Calculated properties

Task: estimate the r²SCAN ΔSCF on r²SCAN+rVV10 geometries result for a Si atom (in SiH; bonded to H, and to 3 Pd of the surface) of reacted SiH2I2 (split into SiH (on Pd), H (on Pd) and 2 × I (on Pd)) on uncovered (111) face of palladium (θ = 0.95 nm⁻²) (remark: not checked against measurements; other products may be lower).
Answer: work-function-corrected Si 2p3/2 BE shift (adsorbate-free surface Φ added) relative to Si coordinated by 2 H and 2 I in gas-phase SiH2I2 -3.32 eV, ΔE_B(Si 2p3/2), initial-state part (vs. Si bound to 2 H and 2 I in gas-phase SiH2I2, adsorbate-free surface WF added) -0.28 eV and final-state (screening) part of the Si 2p3/2 shift (relative to Si bonded to 2 H and 2 I in gaseous SiH2I2, after adding the adsorbate-free surface's work function) -3.04 eV

Q: What does PBEsol ΔSCF on r²SCAN+rVV10 geometries give for a Si atom (in Br2Si; bonded to 2 Br, and to Co and Si of the surface) of reacted SiBr4 (split into Br2Si (on Co and Si) and 2 × Br (on Co and Si)) on clean CoSi2(111) surface with Si–Co–Si trilayer termination (θ = 0.91 nm⁻²) (remark: not checked against measurements; other products may be lower)?
A: The Si 2p3/2 BE shift from Si with 4 bonded Br neighbors in SiBr4 vapor (WF of the adsorbate-free surface added) is -3.64 eV.